DFT results

compound & space group & method & bulk modulus [GPa] \\
\hline
W-Mo-Ir-Co compound WMoIr2Co4 & Amm2 & PET-OMat-S (machine-learned potential) & 267 \\
In6PAs4Sb & R3 & MACE-MPA-0 (machine-learned potential) & 51 \\